Calculated properties

Formula, Space group, System, Theory, Remark, Result
(0001)-oriented β-Si3N4 capped with F and NH at respective areal densities of 6.0 and 6.0 per nm², -, "etch step (*N)2(*NH)SiF + COF2(g) → (*N)2SiF2 + *NH(COF) (COF2 breaking the Si-N back bond (to *NH)), 1.50 nm² slab model", r2SCAN+rVV10, -, difference in outward supercell dipole between the transition state and the starting surface (TS minus surface) -0.34 e Å; dipole change Δμ per cell along the outward surface normal (adsorbed-product state minus starting surface) -0.34 e Å
V_Ga near the interface of pseudomorphic Al0.25Ga0.75N on GaN(0001), -, "3.5 Å inside Al0.25Ga0.75N, measured from interface 2 with the N-polar (000-1) face of GaN, bonded to 4 N", HSE, one site in one model; this method missed its lab check, "thermodynamic charge-state transition energy (-1/-2) from the valence band top of Al0.25Ga0.75N 1.94 eV; thermodynamic transition level (-1/-2), energy below the conduction band edge of Al0.25Ga0.75N 1.77 eV; thermodynamic charge-state transition energy (-2/-3) from the valence band top of GaN 2.11 eV; thermodynamic transition level (-2/-3), energy below the conduction band edge of GaN 1.10 eV; thermodynamic charge-state transition energy (-2/-3) from the valence band top of Al0.25Ga0.75N 2.36 eV; thermodynamic transition level (-2/-3), energy below the conduction band edge of Al0.25Ga0.75N 1.36 eV"
the gas-phase ligand exchange Ti(CH3)Cl3 + Al(N(CH3)2)3 → Ti(N(CH3)2)Cl3 + Al(N(CH3)2)2(CH3), -, -, ωB97X-D3(BJ), -, "R_Ti–C (reacting bond in reactant 1) 2.01 angstrom; MBO(Ti–C) for the reacting bond in the first reactant 1.20; q(Ti) (Hirshfeld, reactant 1) 0.45 e; bond distance d(Al–N) (reactant 2, reacting bond) 1.78 angstrom; Mayer bond order of the second reactant's reacting aluminum–nitrogen bond 1.11; Hirshfeld charge on Al in the second reactant 0.58 e"
Zn atom inserted into amorphous SrTiO3, -, "charge state 0, ground-state site in each structural model, averaged over models", r²SCAN, not checked against measurements; a learned potential made the glass, solution energy referenced to bulk Zn 1.64 eV; solution energy relative to a free Zn atom 0.17 eV
amorphous InGaZnO4 generated with a cooling rate of 270 K/ps, -, "O atom (neighbours Ga at 1.79 Å (which has 4 O), Zn at 2.01 Å (5 O), In at 2.06 Å (6 O)), quenched structure 8, no defects, broadening of 1 eV, energy axis shifted so the ZnO peak matches experiment", LAK with a full core hole on r2SCAN geometries, such values missed their lab check; a learned potential made the glass, photon energy at which the O K-edge absorption cross section first reaches 0.25 Mb 531.69 eV; center of mass of the O K-edge XAS spectrum between 528 and 548 eV 538.57 eV; oxygen K-edge absorption peak energy (1st of 3 peaks) 534.1 eV; O K-edge absorption peak energy (2nd of 3 peaks) 539.6 eV; energy of the 3rd of 3 peaks in the O K-edge XAS spectrum 542.0 eV
PtAl2, Fm-3m, "K migration by the vacancy mechanism, on Al's site, paired with a vacancy of Al", r²SCAN, this method missed its lab check, activation energy for diffusion with a frozen-in vacancy concentration 0.12 eV
a-In–Ga–Zn–O with cation ratio In:Ga:Zn = 2:1:2, -, "O atom (neighbours Ga at 1.95 Å (which has 4 O), Ga at 1.99 Å (4 O), Zn at 2.11 Å (5 O), In at 2.33 Å (5 O); 1.64 Å from the defect) at an O vacancy (charge +2; the missing O was bonded to 2 In, 1 Ga and 1 Zn; nearest metals Ga at 1.6 Å, Zn at 1.9 Å, In at 2.5 Å, In at 2.7 Å and In at 3.3 Å)", r²SCAN, such values missed their lab check; a learned potential made the glass; includes a lasting rearrangement of the glass, electric quadrupole coupling constant C_Q of the O-17 nucleus -5.30 MHz; quadrupolar asymmetry parameter η_Q 0.55
a-InZnO (In:Zn = 2:1), -, "O atom (neighbours In at 2.03 Å (which has 4 O), In at 2.05 Å (4 O), In at 2.17 Å (6 O); 2.59 Å from the defect) at an O vacancy (charge +2; the missing O was bonded to 4 In; nearest metals In at 2.4 Å, In at 2.5 Å, In at 2.5 Å, In at 2.7 Å and Zn at 3.5 Å)", LAK ΔSCF on r2SCAN geometries, "not checked against measurements; a learned potential made the glass; without the cell's charged background, about 0.2 eV higher per unit of positive charge", O 1s core-level binding energy shift relative to the O average in the defect-free film 0.27 eV
Ia-3 In2O3 containing 1.9×10²¹ Se atoms/cm³ in place of 6.25% of the In atoms, -, "periodic supercell, dopant charge state q = 0, site next to 6 O, undoped r2SCAN cell parameters, site point group 1, SOC not included", LAK on r2SCAN geometries, "the same calculation in HSE06 missed its lab check; another form is close in energy, and other methods may prefer it", "optical bandgap increase with E_F raised rigidly in the undoped host bands to give the same electron count 1.680 eV; optical effective mass m*_opt from rigidly filling the undoped host's conduction band with as many electrons 0.463 m₀; unscreened ħω_p (undoped host, rigid bands, same electron concentration) 2.39 eV"
gas-phase silylation Ti(CH3)2Cp2 + SiH4 → Ti(SiH3)(CH3)2Cp + CpH, -, -, ωB97M-V//ωB97X-D3(BJ), not checked against measurements, enthalpy of reaction at 298 K 168.0 kJ/mol; free enthalpy of reaction Δ_rG at 100 °C and 1 bar 136.4 kJ/mol; free enthalpy of reaction Δ_rG at 200 °C and 1 bar 128.3 kJ/mol; free enthalpy of reaction Δ_rG at 300 °C and 1 bar 120.3 kJ/mol; free enthalpy of reaction Δ_rG at 400 °C and 1 bar 112.3 kJ/mol
isolated slab with 6 metal-atom layers built from bulk P21/c Hf0.5Zr0.5O2 in the (001) orientation, -, "Hf and Zr in alternate planes, 2×1 cell, bare, doped with 1 Ge for Hf per 53 Å² cell, dopants in the outermost cation layer at the face with the lower vacuum level before doping", LDA on r2SCAN+rVV10 geometries, not checked against measurements; includes a lasting rearrangement of the host, Ge doping energy ΔE with uptake of GeO2 (rutile) and release of HfO2 (monoclinic) -0.412 eV per Ge; doping-induced change in the vacuum-level step (face with the higher undoped vacuum level minus face with the lower) -0.61 eV
"InP(110) surface, no adsorbates or surface termination groups", -, "reaction H2O → OH* + H* (dissociative adsorption), lateral cell area of 1.47 nm²", HSE06-D3(BJ)//r2SCAN+rVV10, not checked against measurements, "E_ads before reaction (negative = bound) -0.92 eV; reaction energy relative to the separated reactants 0.61 eV; energy of reaction from isolated reactants to product, at the best site identified -0.40 eV"
N impurity in a Σ3 [1-10](112) symmetric tilt boundary of FCC Ir, -, "interstitial solute, N/A = 5.52 nm⁻²", PBEsol + Landauer transport, the same calculation in r2SCAN missed its lab check on pure metals' clean boundaries; the solute changed the boundary's structure; may not be converged, increase in resistance-area product over the clean boundary 0.085 fΩ m²; Sharvin-corrected specific resistance 0.648 fΩ m²; electron reflection coefficient R (mean) 56.6 %; Landauer conductance per unit area 0.8732 ×10¹⁵ S/m²
O vacancy with 2 H atoms added near the interface between Al2SiO5 and GaN(0001), -, "GaN(0001)/a-Al2SiO5, Ga face, interface 1, distance 0.8 Å into a-Al2SiO5", HSE, one site in one model; a lower structure may be missing; not checked against measurements, binding energy (positive if bound) relative to 2 separate atoms of interstitial H 2.8 Å into the amorphous Al2SiO5 (Fermi level at mid-gap of GaN) -1.92 eV
alpha-Al2O3, R-3c, "cobalt incorporated on the aluminum sublattice (CoAl), charge +1, spin 1/2, about C3 symmetry, nucleus: Al with 6 O at 1.83 to 2.01 Å, 2.64 Å from the atom with the most spin", PBEsol on HSE06 geometries, the isotropic part lacks core polarization, ²⁷Al isotropic hyperfine coupling constant 7.75 MHz; ²⁷Al anisotropic hyperfine constant b (A∥ = a + 2b) 1.45 MHz
ferroelectric TaLiO3, -, cobalt at an interstitial site (Co_i), r²SCAN, -, "nearest-neighbour Co–O distance, charge state +4 1.84 angstrom; nearest-neighbour Co–O distance, charge state +3 1.90 angstrom; nearest-neighbour Co–O distance, charge state +2 2.02 angstrom; nearest-neighbour Co–O distance, charge state +1 2.11 angstrom"
the reaction H2O2* → 2 OH* on Mo(110) precovered with 12.5 CO per nm², -, 1.12 nm² cell, harmonic transition-state theory on r2SCAN+rVV10//rev-vdW-DF2, the same calculation in rev-vdW-DF2 missed its lab check on clean surfaces' barriers; no saddle was found on the path, lg(k_fwd/s⁻¹) at 200 °C 13.0; lg(k_fwd/s⁻¹) at 300 °C 13.0; lg(k_fwd/s⁻¹) at 400 °C 13.1; log10 of the backward rate constant in site⁻¹ s⁻¹ at 300 °C and unit coverages -34.0
TaN, P-6m2, interstitial Os, RPBE on r2SCAN geometries, not checked against measurements, solution energy of Os relative to bulk Os 12.27 eV
solid Cr(C2HF2N)(CO)5 (C2HF2N has SMILES [C-]#[N+]C(F)F), -, "molecular crystal in the P-1 structure, primitive cell of 2 formula units", PBE0-D4//rev-vdW-DF2, "the same calculation in rev-vdW-DF2 missed its lab check on differences between like compounds; melting and decomposition are ignored; this method overstates metal-organics' vapor pressures, on average over tenfold; a very soft mode may overstate the entropy and pressure", log₁₀(P_sat/Pa) at -75 °C -2.6; log₁₀(P_sat/Pa) at -25 °C 1.9; log₁₀(P_sat/Pa) at 25 °C 4.7; T_sub(P_vap = 1 Torr) 252 K
bare anatase TiO2(101), -, "ordered monolayer of the thiol C6H5F9S (R-SH → RS* + H*, R = 1H,1H,2H,2H-perfluorohexyl, H* on a surface anion), 2.58 molecules per nm², 1 per cell", rev-vdW-DF2, "protons moved, so the layer isn't quite the equation's product", total number of gauche linkages in the tails 0 per cell; number of adsorbate–surface bonds averaged over the molecules 1 per molecule; adsorbate sulfur to surface titanium bond length 2.70 angstrom
SiF4* on Si-terminated IrSi(011) (b < a < c) at a preadsorbed Si coverage of 15.3 nm⁻², -, lateral cell area: 1.57 nm², rev-vdW-DF2, the layer is metastable, net charge of the adsorbed species by Bader analysis -0.06 e; Δφ on adsorption -0.03 eV; largest harmonic frequency of the adsorbed species 984 cm^-1
TaC, Fm-3m, "In on C's site, rich limits set by the pure elements or spontaneous vacancies, ignoring other compounds", r²SCAN, not checked against measurements, "solution energy of In under Ta-rich conditions, relative to bulk In 7.99 eV; solution energy of In under C-rich conditions, relative to bulk In 8.62 eV"
Si dangling bond (backed by three O) with added F near the interface of SiO2 on Si0.75Ge0.25(001) strained to Si, -, 3.6 Å into the a-SiO2 from interface 2, HSE, "one site in one model; the site was built around H, so may be tight; a lower structure may be missing; not checked against measurements", "detachment energy of fluorine as a free atom, with the charge state staying at 0 6.94 eV; binding energy of F in the p-type limit (E_F at the Si0.75Ge0.25 VBM, free-atom reference, positive if bound) 6.94 eV; energy gain on capture of a neutral F atom from vacuum (Fermi level at the centre of the Si0.75Ge0.25 gap, positive if exothermic) 6.94 eV; energy cost of removing the bound F as a free atom with E_F at the conduction band edge of Si0.75Ge0.25 6.94 eV"
the gas-phase oxidative addition Ru(CH2CHCH2)2 + HCl → RuH(CH2CHCH2)2Cl, -, -, CCSD(T)//ωB97X-D3(BJ), "the same calculation in ωB97M-V missed its lab check on transition metals' reaction enthalpies; a species has a lower, rearranged form", enthalpy of reaction at 298 K -139.5 kJ/mol
amorphous In-Ga-Zn oxide (In:Ga:Zn = 10:1:1), -, "O atom (neighbours In at 2.16 Å (which has 6 O), In at 2.16 Å (6 O), In at 2.18 Å (6 O), In at 2.19 Å (5 O); 3.65 Å from the defect) at an O vacancy (charge +2; the missing O was bonded to 2 In and 1 Ga; nearest metals Ga at 2.1 Å, In at 2.4 Å, In at 2.4 Å, Zn at 2.9 Å and In at 3.5 Å), 1 eV broadening, energy scale calibrated to ZnO's measured peak", r2SCAN with half a core hole, not checked against measurements; a learned potential made the glass, O K-edge absorption intensity at the top of peak 1 of 2 (as a cross section) 1.04 Mb; O K-edge absorption cross section at the 2nd of 2 peaks 1.03 Mb
zinc blende ZnS, F-43m, "silver–hydrogen complex (Ag_Zn–H_i), charge 0, C3v symmetry, local vibrational mode: the highest of 4, mainly a stretch of S-H", r²SCAN, -, "change in harmonic wavenumber upon deuteration at the defect's H site -658.8 cm^-1; ν(H)/ν(D) (harmonic, H → D at the defect) 1.393; harmonic frequency shift Δω for ³⁴S substituting for one ³²S at a distance of 1.37 Å from the defect's hydrogen -2.1 cm^-1"
a-InZnO (In:Zn = 1:1), -, "Zn atom (bonded to 4 O; 3.58 Å from the defect) at an O vacancy holding one H (charge +1; as H on metal; the missing O was bonded to 1 In and 2 Zn; nearest metals Zn at 1.7 Å, Zn at 1.9 Å, In at 2.2 Å, Zn at 3.3 Å and Zn at 3.5 Å)", LAK on r2SCAN geometries, such values missed their lab check; a learned potential made the glass, ⁶⁷Zn quadrupole coupling C_Q (eQV_zz/h) 23.6 MHz
an As vacancy near the interface of HfO2 on Ga-terminated GaAs(001), -, "4.7 Å into the GaAs from interface 1, the upper cation-terminated (001) face of GaAs against HfO2, at a site bonded to 4 Ga", r²SCAN, one site in one model; not converged with the cell's size; the same calculation in HSE06 missed its lab check, thermodynamic charge-state transition energy (+1/-1) from the valence band top of GaAs 0.45 eV
gas-phase ligand-exchange reaction SnCl4 + SiF4 → SnCl3F + SiClF3, -, -, ωB97X-D3(BJ), -, "length of the newly formed Sn–F bond in the first product 1.89 angstrom; MBO of the newly formed Sn–F bond in product 1 0.87; first product's Hirshfeld charge on tin 0.65 e; Si-Cl distance (new bond, second product) 2.00 angstrom; Mayer bond order of the second product's new silicon–chlorine bond 1.28; q_Hirshfeld(Si) in product 2 0.59 e"
"ZrO2(-111) (monoclinic, hydroxylated, bridging OH at 4.5 nm⁻²)", -, "O atom (bonded to C, and to Zr of the surface) of intact adsorbed W(CO)6, areal coverage of 0.75 per square nanometer", r2SCAN ΔSCF on r2SCAN+rVV10 geometries, "its lab check passed, but had no case like this", "O 1s core ionization energy (relative to the vacuum level of the surface with no adsorbate, calibrated using one experimental peak) 539.04 eV; O 1s core-level shift with respect to the substrate line 4.38 eV; O 1s CLS in the initial-state approximation, relative to the substrate peak 3.69 eV; O 1s XPS shift due to final-state effects, measured from the substrate's own peak 0.69 eV"
clean NiSi(010) surface (indexed in Pnma with b as the shortest axis), -, "N atom (bonded to C and Ta) of intact adsorbed Ta(NtBu)(NEt2)3, areal coverage of 0.44 per square nanometer", RPBE ΔSCF on r2SCAN+rVV10 geometries, "its lab check passed, but had no case like this; the thin slab distorts; the surface is metastable, as it has a lower form; a charge-transfer final state, so the main line may lie higher", "binding energy of the N 1s photoemission line (zero at the Fermi level, calibrated using one measured line) 397.22 eV"
V2N, P-31m, "potassium incorporated on the vanadium sublattice (K_V), element-rich limits at μ_i = μ_i(pure element) or where a vacancy formation energy reaches zero, other compounds neglected", optB86b-vdW on r2SCAN geometries, not checked against measurements, "solution energy of K under V-rich conditions, relative to bulk K 6.85 eV; solution energy of K under N-rich conditions, relative to bulk K 5.21 eV"